We ran EAM (force field) on Ta7Ni6 in R-3m and found that its elastic tensor component C44 is 21.84 GPa, its Poisson's ratio (Hill) is 0.375, its isotropic aggregate V_P is 3.747 km s⁻¹, its speed of sound (shear waves, polycrystal) is 1.676 km s⁻¹ and its Debye characteristic temperature from elastic data is 232.2 K.
When CsNa2Bi in R-3m is calculated with PET-OMat-S (machine-learned potential), the elastic tensor component C44 is 3.59 GPa, the Poisson's ratio (Hill) is 0.207, the isotropic aggregate V_P is 2.143 km s⁻¹, the speed of sound (shear waves, polycrystal) is 1.303 km s⁻¹ and the Debye characteristic temperature from elastic data is 122.3 K.